Relaxed structures from a DFT study of N on O's site near the interface of amorphous HfO2 on amorphous InGaZn4O7

They can include metastable forms and reference structures, such as a clean host or a free molecule. Learned potentials proposed many of the starting structures, and made any amorphous part.

A periodic cell (Ga11Hf40In11NO156Zn44, net moment 1 μB), relaxed in r2SCAN:
263
Lattice="11 0 0 0 11 0 0 0 26.5684" pbc="T T T"
O 4.437 8.612 0.112
O 10.976 7.136 0.522
O 2.994 6.441 0.626
O 9.738 9.511 0.765
In 1.518 2.529 0.861
O 6.835 8.939 0.891
Zn 7.402 7.075 1.093
O 1.944 10.013 1.132
Zn 0.116 10.821 1.102
O 6.207 5.549 1.306
Zn 5.935 1.798 1.44
Zn 2.926 8.365 1.436
O 1.307 4.481 1.483
In 8.013 10.498 1.607
O 5.283 10.951 1.564
O 10.89 1.575 2.034
Zn 4.454 5.99 1.972
Zn 3.402 0.067 2.09
Zn 10.182 7.909 2.154
O 7.833 1.441 2.3
O 2.66 1.833 2.463
O 5.399 3.26 2.55
Zn 5.603 9.085 2.522
O 8.922 4.132 2.657
Zn 6.943 4.36 2.699
Ga 9.319 2.37 2.789
O 8.453 7.254 2.756
O 4.245 7.796 2.842
Zn 1.487 5.178 3.238
O 3.471 5.413 3.595
O 0.13 6.521 3.616
O 7.079 9.938 3.576
Zn 1.012 1.839 3.73
In 3.763 3.209 3.752
O 10.301 9.199 3.843
O 3.986 10.573 3.957
In 9.061 5.718 4.113
Zn 5.793 0.228 4.351
O 1.741 3.525 4.427
O 9.981 1.887 4.517
O 2.206 8.363 4.51
Zn 8.251 8.736 4.519
O 7.112 4.877 4.613
Ga 3.616 7.025 4.617
Ga 0.42 7.968 4.736
Zn 10.171 10.948 4.72
O 5.062 2.049 5.012
O 1.285 0.294 5.082
Ga 2.759 10.029 5.151
Zn 6.405 3.351 5.479
O 8.302 7.197 5.657
O 5.086 7.389 5.662
O 10.081 4.971 5.848
Zn 1.076 4.696 5.913
Zn 9.587 3.079 6.112
Zn 6.545 6.137 6.089
O 8.909 10.349 6.073
O 2.426 6.111 6.219
O 6.027 10.836 6.352
O 0.12 7.943 6.543
Ga 1.2 1.359 6.635
O 7.797 2.406 6.719
Zn 5.39 8.977 6.718
Zn 4.703 1.304 6.758
Ga 7.713 0.486 6.91
O 0.492 3.012 6.919
O 5.367 4.498 6.862
O 3.31 9.474 6.861
In 9.491 6.577 7.318
O 2.873 1.117 7.378
Zn 10.245 9.567 7.366
Zn 3.726 5.293 7.471
Zn 2.015 7.679 7.526
O 0.077 0.336 7.687
O 7.651 5.524 7.946
O 6.368 8.338 8.324
In 6.609 3.643 8.404
Ga 2.687 10.463 8.449
O 5.242 2.014 8.5
O 7.717 0.264 8.729
Zn 0.66 3.893 8.715
O 10.708 5.579 8.733
O 9.432 8.395 8.742
O 3.492 6.906 8.825
O 1.454 9.114 8.805
O 2.624 4.152 8.868
Zn 3.334 2.363 9.2
Ga 0.246 0.939 9.431
Zn 4.652 8.358 9.409
Zn 5.771 0.528 9.598
In 6.748 6.453 9.58
O 4.21 10.25 9.583
O 2.053 0.783 9.814
O 10.694 2.612 9.819
In 7.732 9.341 9.779
O 5.349 4.9 10.026
In 10.964 8.952 10.306
Zn 8.282 1.361 10.411
O 7.378 3.123 10.41
In 3.293 5.516 10.433
O 10.116 10.893 10.386
Ga 10.293 5.923 10.465
O 6.061 8 10.832
O 8.437 6.132 10.875
O 4.066 2.109 11.047
O 0.556 7.117 11.073
O 6.923 10.986 11.089
Zn 5.575 3.361 11.349
O 8.949 8.873 11.501
In 3.336 10.995 11.513
Zn 8.417 4.278 11.632
O 10.416 4.564 11.737
Zn 10.773 2.637 11.773
O 1.592 9.806 11.927
O 2.279 4.604 12.075
O 3.716 6.885 12.113
Zn 2.075 7.962 12.164
Zn 9.408 10.637 12.24
O 9.087 1.613 12.293
Zn 2.738 2.68 12.398
Zn 8.288 7.391 12.531
Ga 5.18 7.957 12.52
O 4.706 9.738 12.586
Zn 6.377 10.782 12.93
O 1.011 1.83 12.997
Zn 0.583 5.459 13.061
O 5.144 4.014 13.165
O 6.529 7.054 13.426
O 3.708 0.944 13.466
O 8.176 4.123 13.571
Zn 3.498 5.147 13.584
Zn 1.04 10.877 13.681
O 6.535 1.615 13.783
Ga 8.26 2.285 13.846
O 1.373 7.146 13.774
O 9.525 6.689 13.885
O 10.193 10.003 13.893
Zn 6.471 5.107 13.967
Zn 10.728 8.148 14.304
O 7.125 9.611 14.315
O 2.95 3.222 14.406
O 10.934 4.294 14.65
Zn 4.07 10.275 14.601
Hf 4.802 2.238 14.672
O 4.494 8.251 14.779
O 2.161 9.764 14.9
Hf 1.131 2.709 14.989
O 9.282 1.542 15.186
Hf 9.265 5.274 15.323
O 3.1 5.781 15.409
Hf 2.56 7.739 15.412
Hf 8.714 10.349 15.381
Hf 6.474 7.865 15.543
O 7.238 5.916 15.612
O 0.952 0.898 15.67
O 4.755 0.703 16.037
O 5.107 3.78 16.029
O 0.615 7.978 16.146
O 8.44 8.364 16.125
O 8.184 3.788 16.243
O 7.513 0.472 16.576
O 10.209 10.026 16.656
O 1.844 3.312 16.826
Hf 1.281 10.28 16.875
O 5.343 6.563 17.029
Hf 3.39 4.639 17.067
O 9.795 6.033 17.119
O 5.852 9.093 17.077
Hf 8.716 2.089 17.21
O 2.86 8.764 17.203
Hf 6.583 4.731 17.365
Hf 10.066 8.039 17.447
Hf 5.807 0.062 17.691
O 10.248 3.522 18.061
O 1.923 0.65 18.17
Hf 4.417 7.914 18.214
O 10.123 1.048 18.31
O 7.219 2.848 18.328
O 2.938 6.195 18.299
Hf 0.898 2.293 18.517
O 4.867 4.275 18.486
O 0.328 9.366 18.647
O 7.664 5.826 18.749
O 8.74 8.652 18.926
O 7.445 0.244 19.04
O 4.61 9.891 19
O 5.07 1.479 19.23
O 2.288 3.773 19.248
Hf 9.552 5.109 19.169
O 0.268 6.811 19.329
Hf 9.34 10.598 19.539
O 5.596 7.41 19.84
Hf 4.181 3.228 20.059
Hf 1.838 5.653 20.06
Hf 7.175 1.964 20.306
Hf 7.623 7.657 20.269
O 8.617 3.626 20.366
Hf 1.045 8.737 20.375
O 0.585 2.009 20.531
O 2.759 7.55 20.555
Hf 4.31 10.956 20.618
O 10.909 4.654 20.747
O 8.951 1.091 20.857
O 8.971 6.404 20.918
O 2.36 10.236 20.974
O 10.85 10.328 21.017
O 5.882 3.41 21.101
O 3.308 1.689 21.167
O 3.531 4.953 21.226
O 8.307 9.505 21.285
O 6.115 0.513 21.454
Hf 9.948 2.731 21.576
Hf 4.657 7.365 21.69
Hf 1.571 0.868 21.929
O 4.727 9.418 21.915
O 0.002 7.957 22.054
O 6.705 7.948 22.154
O 1.385 5.885 22.34
Hf 10.203 5.85 22.426
O 7.853 2.537 22.661
O 5.709 5.875 22.651
Hf 6.595 10.01 22.711
Hf 9.826 9.903 22.766
O 1.725 3.052 22.943
O 10.8 1.157 22.984
Hf 6.527 4.07 22.951
Hf 2.875 4.576 23.137
O 10.296 3.921 23.22
O 8.267 5.488 23.387
O 3.513 7.346 23.36
O 1.12 9.746 23.462
O 4.609 3.481 23.618
Hf 1.442 7.606 23.594
O 8.273 10.915 23.554
O 2.521 0.761 23.843
O 8.798 8.319 23.802
Hf 7.108 7.06 24.082
O 5.733 0.581 24.246
O 10.889 6.612 24.498
O 6.069 8.878 24.499
N 0.066 9.521 24.506
Hf 0.454 2.448 24.557
Hf 7.728 1.518 24.66
O 2.413 5.688 24.812
Hf 4.101 1.883 24.851
O 7.187 3.598 24.946
Zn 9.123 4.193 24.91
O 9.507 2.105 25.16
O 5.633 6.104 25.246
O 2.227 8.376 25.33
Hf 2.003 10.427 25.365
O 2.39 2.901 25.542
Hf 3.94 7.146 25.46
Hf 9.843 8.104 25.601
O 10.972 4.102 25.765
O 8.256 6.918 25.881
O 3.792 0.138 25.968
O 0.793 0.915 26.077
Hf 5.64 10.17 26.086
O 7.342 0.369 26.312
Zn 5.943 4.401 26.283
O 5.165 2.606 26.369
Hf 1.101 5.638 26.428

A periodic cell (Ga11Hf40In11NO156Zn44, charge +3), relaxed in r2SCAN:
263
Lattice="11 0 0 0 11 0 0 0 26.5684" pbc="T T T"
O 7.021 0.462 0.021
O 3.3 6.487 0.294
O 0.241 7.041 0.52
O 6.624 8.788 0.759
Zn 10.797 0.096 0.86
In 1.766 2.511 0.903
O 9.734 9.322 0.899
Zn 7.503 7.05 1.098
O 1.892 9.992 1.127
Zn 2.87 8.299 1.231
Zn 5.991 1.627 1.368
O 1.641 4.502 1.437
O 6.273 5.574 1.37
In 7.936 10.29 1.616
O 5.16 10.749 1.631
Zn 4.485 5.989 1.88
O 10.972 1.682 2.018
Zn 10.3 7.788 2.162
Zn 3.315 10.939 2.225
O 5.416 3.136 2.349
O 7.929 1.207 2.453
O 2.734 1.763 2.553
Zn 5.499 8.998 2.631
O 8.931 4.037 2.689
Zn 6.957 4.242 2.656
O 8.536 7.196 2.746
O 4.085 7.769 2.683
Ga 9.353 2.283 2.807
Zn 1.541 5.125 3.245
O 3.563 5.364 3.538
O 0.178 6.444 3.613
O 7.043 9.756 3.555
In 3.863 3.186 3.711
Zn 1.047 1.816 3.75
O 10.31 9.109 3.903
O 4.026 10.48 4.042
In 9.061 5.636 4.105
Zn 5.847 0.173 4.322
O 1.816 3.505 4.413
O 10.063 1.818 4.535
O 2.214 8.303 4.547
Zn 8.314 8.652 4.511
O 7.088 4.814 4.56
Ga 3.587 6.951 4.604
Zn 10.212 10.878 4.713
Ga 0.437 7.886 4.762
O 5.131 2.017 4.963
O 1.314 0.228 5.092
Ga 2.766 9.957 5.204
Zn 6.475 3.296 5.493
O 5.115 7.384 5.528
O 8.305 7.106 5.65
O 10.104 4.903 5.832
Zn 1.101 4.631 5.903
Zn 6.527 6.093 6.017
Zn 9.63 3.01 6.111
O 8.922 10.293 6.058
O 2.463 6.051 6.177
O 6.054 10.8 6.32
Ga 1.213 1.291 6.639
O 0.133 7.859 6.569
Zn 4.718 1.257 6.707
O 7.834 2.353 6.713
Zn 5.412 8.929 6.66
O 5.39 4.47 6.833
Ga 7.738 0.433 6.896
O 0.532 2.956 6.918
O 3.332 9.385 6.896
O 2.9 1.046 7.349
In 9.497 6.498 7.307
Zn 10.249 9.509 7.355
Zn 3.739 5.231 7.453
Zn 2.025 7.629 7.532
O 0.075 0.287 7.691
O 7.674 5.446 7.943
O 6.369 8.28 8.27
In 6.606 3.606 8.397
O 5.253 1.972 8.46
Ga 2.701 10.408 8.451
O 7.729 0.214 8.713
Zn 0.681 3.833 8.719
O 10.718 5.51 8.718
O 9.411 8.343 8.725
O 2.647 4.107 8.837
O 3.498 6.852 8.797
O 1.451 9.071 8.808
Zn 3.347 2.313 9.168
Ga 0.263 0.885 9.438
Zn 4.657 8.316 9.352
In 6.763 6.414 9.536
Zn 5.798 0.49 9.559
O 4.24 10.211 9.557
O 2.078 0.742 9.789
In 7.719 9.299 9.761
O 10.751 2.564 9.855
O 5.366 4.86 9.988
In 10.927 8.902 10.276
Zn 8.297 1.312 10.404
O 7.377 3.07 10.384
In 3.311 5.46 10.406
Ga 10.296 5.859 10.445
O 10.131 10.856 10.406
O 8.439 6.086 10.843
O 6.083 7.966 10.777
O 4.046 2.106 11.031
O 0.542 7.075 11.04
O 6.93 10.953 11.073
Zn 5.579 3.324 11.331
O 8.941 8.843 11.484
In 3.384 10.989 11.476
Zn 8.417 4.231 11.598
O 10.417 4.517 11.736
Zn 10.782 2.589 11.815
O 1.637 9.779 11.874
O 2.268 4.582 12.045
O 3.73 6.864 12.052
Zn 2.086 7.92 12.069
O 9.084 1.581 12.282
Zn 9.357 10.594 12.254
Zn 2.721 2.653 12.416
Zn 8.274 7.346 12.483
Ga 5.18 7.96 12.451
O 4.726 9.734 12.532
Zn 6.373 10.781 12.927
Zn 0.568 5.486 13.029
O 0.98 1.752 13.115
O 5.129 4.027 13.121
O 3.719 0.943 13.443
O 6.508 7.087 13.403
O 8.158 4.106 13.531
Zn 3.479 5.158 13.546
Zn 1.025 10.769 13.507
O 6.508 1.622 13.743
O 1.364 7.204 13.71
Ga 8.235 2.264 13.819
O 9.531 6.661 13.814
Zn 6.452 5.117 13.93
O 10.19 9.991 13.915
Zn 10.684 8.122 14.315
O 7.152 9.655 14.338
O 2.934 3.223 14.378
Hf 4.799 2.295 14.64
O 10.964 4.295 14.646
Zn 4.026 10.328 14.607
O 4.454 8.355 14.758
Hf 1.106 2.722 15.034
O 2.038 9.975 14.987
O 9.247 1.496 15.149
Hf 9.244 5.261 15.257
O 3.127 5.88 15.348
Hf 2.525 7.812 15.345
Hf 8.752 10.316 15.445
Hf 6.491 7.908 15.496
O 7.234 5.938 15.554
O 4.749 0.779 16.021
O 5.154 3.857 15.977
O 0.576 7.894 16.114
O 8.168 3.772 16.171
O 8.437 8.351 16.151
O 0.704 1.264 16.328
O 7.594 0.435 16.717
O 1.948 3.445 16.769
O 10.227 9.988 16.774
Hf 3.446 4.778 17.018
O 5.372 6.606 16.996
O 5.855 9.142 17.034
Hf 1.275 10.282 16.99
O 9.643 5.978 17.075
O 2.881 8.796 17.123
Hf 8.809 2.111 17.16
Hf 6.622 4.784 17.299
Hf 10.109 7.946 17.518
Hf 5.787 0.093 17.64
O 10.269 3.471 18.051
Hf 4.441 7.99 18.151
Hf 0.989 2.229 18.316
O 7.324 2.91 18.318
O 2.943 6.29 18.306
O 2.007 0.509 18.384
O 4.929 4.37 18.418
O 9.965 1.019 18.488
O 0.563 9.101 18.616
O 7.639 5.86 18.872
O 4.566 9.969 18.945
O 2.296 3.791 19.141
O 0.077 6.551 19.096
O 8.752 8.623 19.051
O 7.209 0.266 19.214
O 5.056 1.615 19.174
Hf 9.567 5.066 19.154
Hf 9.07 10.605 19.596
Hf 1.737 5.696 19.95
O 5.487 7.465 19.861
Hf 4.157 3.369 19.958
Hf 7.128 2.127 20.252
Hf 7.581 7.474 20.312
O 0.743 1.966 20.423
Hf 4.404 0.111 20.54
O 8.6 3.633 20.539
Hf 1.15 9.128 20.47
O 10.938 4.525 20.689
O 2.595 7.615 20.67
O 10.636 10.433 20.877
O 5.922 3.704 21.029
O 9.108 6.421 21.01
O 8.765 1.146 21.065
O 3.429 4.979 21.081
O 2.485 10.444 21.09
O 3.477 1.867 21.211
Hf 10.133 2.622 21.409
O 8.082 9.521 21.531
O 6.026 0.827 21.577
Hf 4.529 7.53 21.686
O 4.982 9.488 21.731
Hf 1.782 1.127 21.988
O 1.266 5.893 22.214
O 6.641 7.197 22.179
O 0.279 8.657 22.311
Hf 10.119 5.546 22.524
Hf 9.681 10.248 22.783
Hf 6.513 10.349 22.823
O 10.909 1.133 22.907
O 1.757 3.033 22.948
Hf 6.309 4.42 22.858
Hf 2.925 4.66 23
O 4.611 6.004 23.09
O 10.2 3.659 23.178
Hf 1.438 7.556 23.436
O 3.358 8.131 23.399
O 7.162 2.845 23.455
O 4.535 3.513 23.501
O 8.182 5.468 23.474
O 8.146 0.243 23.605
O 2.535 0.589 23.893
O 8.954 8.553 23.955
Hf 7.433 7.249 24.208
O 10.764 6.584 24.267
O 5.603 0.436 24.364
O 6.035 8.772 24.45
Hf 0.549 2.522 24.579
O 2.473 5.929 24.588
Hf 4.154 1.962 24.803
O 10.347 10.414 24.95
Hf 4.232 7.106 25.018
Hf 7.668 1.744 25.088
O 1.168 8.66 25.12
O 5.977 6.072 25.197
O 9.752 1.694 25.264
O 2.51 3.094 25.509
Zn 9.222 4.901 25.537
Hf 2.182 10.428 25.608
O 0.08 4.182 25.679
Hf 10.164 8.296 25.654
N 9.581 0.383 25.796
O 5.568 2.636 26.013
O 8.017 3.555 26.036
O 8.609 6.853 25.961
O 3.807 8.916 25.992
O 1.071 1.065 26.122
Hf 5.476 10.167 26.117
O 3.803 0.491 26.211
Zn 6.301 4.421 26.365
Hf 1.38 5.604 26.386

A periodic cell (Ga11Hf40In11NO156Zn44, charge +3, net moment 2 μB), relaxed in r2SCAN:
263
Lattice="11 0 0 0 11 0 0 0 26.5684" pbc="T T T"
O 3.187 6.493 0.443
O 0.24 6.642 0.732
O 6.585 8.785 0.808
In 1.798 2.142 0.904
O 9.835 9.267 0.91
Zn 7.401 7.004 1.042
O 1.963 9.98 1.199
Zn 0.141 10.685 1.15
Zn 2.883 8.294 1.275
Zn 6.066 1.667 1.392
O 6.282 5.46 1.43
In 7.956 10.261 1.519
O 1.722 4.167 1.554
O 5.293 10.849 1.554
Zn 4.517 5.991 1.943
O 10.997 1.451 2.011
O 7.939 1.224 2.244
Zn 3.455 10.883 2.219
Zn 10.282 7.74 2.332
O 5.418 3.115 2.439
O 2.752 1.637 2.637
Zn 5.586 8.992 2.638
O 8.949 3.953 2.71
Zn 6.974 4.186 2.74
O 8.517 7.084 2.661
O 4.159 7.776 2.71
Ga 9.388 2.199 2.763
Zn 1.534 5.059 3.245
O 3.542 5.359 3.564
O 7.124 9.804 3.552
In 3.841 3.156 3.737
O 0.203 6.403 3.674
Zn 1.059 1.779 3.78
O 10.35 9.066 3.942
O 4.114 10.396 4.031
In 9.054 5.614 4.112
Zn 5.888 0.165 4.363
O 10.069 1.766 4.505
O 1.824 3.458 4.459
O 7.116 4.788 4.618
Ga 3.607 6.929 4.642
O 2.246 8.29 4.552
Zn 8.305 8.753 4.673
Ga 0.486 7.845 4.821
Zn 10.274 10.838 4.777
O 5.129 1.984 4.995
O 1.354 0.201 5.119
Ga 2.819 9.942 5.201
Zn 6.464 3.27 5.535
O 8.329 7.112 5.643
O 5.132 7.359 5.572
O 10.099 4.891 5.842
Zn 1.102 4.631 5.921
Zn 9.639 2.992 6.103
Zn 6.547 6.076 6.069
O 8.948 10.256 6.091
O 2.465 6.046 6.196
O 6.087 10.775 6.343
O 0.158 7.841 6.611
Zn 4.749 1.234 6.748
Ga 1.244 1.3 6.654
O 7.857 2.326 6.705
Zn 5.412 8.912 6.703
Ga 7.764 0.42 6.932
O 0.536 2.956 6.919
O 5.379 4.448 6.855
O 3.355 9.399 6.91
In 9.495 6.505 7.328
O 2.92 1.055 7.374
Zn 10.325 9.5 7.439
Zn 3.735 5.226 7.482
Zn 2.028 7.627 7.582
O 0.06 0.321 7.677
O 7.651 5.471 7.94
O 6.38 8.289 8.303
In 6.59 3.625 8.437
O 5.266 1.971 8.483
Ga 2.704 10.424 8.472
O 7.732 0.222 8.742
Zn 0.674 3.851 8.724
O 10.729 5.537 8.729
O 3.498 6.877 8.813
O 9.432 8.338 8.762
O 1.412 9.116 8.79
O 2.642 4.119 8.86
Zn 3.352 2.327 9.192
Ga 0.245 0.911 9.432
Zn 4.667 8.336 9.397
Zn 5.774 0.508 9.626
In 6.768 6.437 9.566
O 4.217 10.22 9.599
O 2.058 0.764 9.8
O 10.692 2.585 9.812
In 7.747 9.316 9.79
O 5.36 4.883 10.002
Zn 8.292 1.337 10.423
O 7.377 3.099 10.406
In 3.299 5.5 10.431
In 10.969 8.941 10.359
O 10.112 10.878 10.393
Ga 10.305 5.908 10.456
O 6.087 7.99 10.807
O 8.445 6.119 10.855
O 4.08 2.089 11.035
O 0.575 7.091 11.07
O 6.93 10.967 11.097
Zn 5.584 3.346 11.364
O 8.963 8.867 11.512
In 3.325 10.988 11.525
Zn 8.424 4.266 11.62
O 10.417 4.55 11.724
Zn 10.769 2.626 11.769
O 1.58 9.789 11.914
O 2.28 4.601 12.05
O 3.726 6.889 12.078
Zn 2.085 7.953 12.187
O 9.081 1.613 12.303
Zn 9.39 10.636 12.259
Zn 2.747 2.682 12.382
Zn 8.283 7.381 12.52
Ga 5.186 7.965 12.485
O 4.7 9.732 12.568
Zn 6.353 10.804 12.938
O 1.026 1.811 12.966
O 5.128 4.031 13.147
Zn 0.562 5.478 13.054
O 6.523 7.09 13.415
O 3.721 0.94 13.467
O 8.151 4.133 13.549
Zn 3.475 5.156 13.573
Zn 1.026 10.871 13.672
O 6.519 1.641 13.772
O 9.536 6.687 13.848
O 1.373 7.15 13.792
Ga 8.248 2.296 13.857
Zn 6.442 5.135 13.949
O 10.181 10.013 13.916
Zn 10.714 8.152 14.306
O 7.108 9.663 14.333
O 2.938 3.229 14.38
O 10.918 4.288 14.619
Zn 4.056 10.284 14.606
Hf 4.792 2.267 14.667
O 4.473 8.281 14.804
O 2.146 9.768 14.891
Hf 1.11 2.704 14.95
O 9.271 1.571 15.205
Hf 9.232 5.261 15.263
O 3.107 5.798 15.391
Hf 2.554 7.753 15.441
Hf 8.708 10.389 15.396
Hf 6.469 7.908 15.535
O 0.919 0.9 15.649
O 7.215 5.943 15.578
O 5.094 3.816 16.026
O 4.735 0.752 16.057
O 8.431 8.391 16.113
O 8.141 3.798 16.225
O 0.585 8.043 16.151
O 7.502 0.525 16.601
O 10.149 10.079 16.738
O 1.835 3.303 16.781
Hf 1.249 10.29 16.847
Hf 3.369 4.647 17.037
O 9.715 6.042 17.05
O 5.384 6.658 17.044
O 5.857 9.172 17.076
O 2.861 8.826 17.215
Hf 8.689 2.146 17.253
Hf 6.577 4.808 17.348
Hf 10.039 8.038 17.451
Hf 5.804 0.137 17.67
O 10.256 3.554 18.058
O 1.911 0.651 18.151
O 2.923 6.273 18.218
Hf 4.435 8.006 18.207
O 10.136 1.122 18.357
O 7.27 3.013 18.405
Hf 0.936 2.32 18.477
O 4.866 4.375 18.454
O 0.327 9.336 18.632
O 7.648 5.947 18.759
O 8.689 8.739 18.937
O 4.67 9.972 19.031
O 7.501 0.458 19.069
O 2.326 3.856 19.149
Hf 9.572 5.177 19.088
O 0.168 6.706 19.109
O 5.088 1.595 19.237
Hf 9.316 10.668 19.49
Hf 1.826 5.765 19.918
O 5.505 7.446 19.918
Hf 4.19 3.341 20.02
Hf 7.579 7.65 20.221
Hf 7.215 2.107 20.403
Hf 1.12 8.958 20.354
O 0.75 2.078 20.526
O 8.667 3.675 20.468
O 2.733 7.645 20.499
Hf 4.373 0.117 20.602
O 10.979 4.698 20.68
O 9.002 6.471 20.824
O 2.442 10.383 20.929
O 10.912 10.559 20.895
O 9.011 1.15 21.035
O 5.901 3.678 21.042
O 3.373 1.826 21.244
O 3.474 5.015 21.176
O 8.325 9.635 21.352
O 6.158 0.604 21.467
Hf 10.155 2.842 21.487
Hf 4.544 7.596 21.743
O 10.972 8.087 21.832
O 4.763 9.563 21.916
Hf 1.671 0.914 22.019
O 6.69 7.92 22.158
Hf 10.197 5.902 22.312
O 1.353 6.011 22.318
Hf 9.827 10.491 22.598
Hf 6.631 10.065 22.701
O 7.449 2.573 22.796
Hf 6.447 4.227 22.933
O 10.785 1.327 22.984
Hf 2.784 4.617 23.022
O 1.639 3.049 23.052
O 7.986 5.67 23.144
O 10.146 4.026 23.168
O 5.115 6.231 23.216
Hf 1.204 7.898 23.449
O 3.202 7.984 23.398
O 0.912 10.004 23.367
O 8.159 0.163 23.553
O 4.548 3.601 23.639
O 2.741 0.708 23.824
N 8.708 8.642 23.824
O 10.635 6.758 24.212
Hf 7.028 7.11 24.214
O 5.595 0.552 24.311
O 6.061 8.918 24.498
O 9.517 9.274 24.562
Hf 0.321 2.511 24.67
O 2.509 5.739 24.71
Hf 7.525 1.698 24.773
Hf 4.103 1.956 24.826
Zn 9.124 4.392 24.919
O 7.272 3.903 24.951
Hf 4.009 7.108 25.126
O 9.398 2.179 25.196
Hf 2.131 10.376 25.314
O 1.11 8.537 25.435
O 5.754 6.321 25.611
O 2.337 3.055 25.663
O 10.942 4.262 25.683
O 8.406 6.912 25.831
O 0.808 0.802 25.957
Hf 10.246 7.737 25.998
O 3.776 8.967 25.952
Hf 5.493 10.249 26.065
O 3.652 0.503 26.207
O 5.572 2.506 26.167
O 7.302 0.257 26.285
Zn 6.067 4.417 26.391
Hf 1.5 5.243 26.505
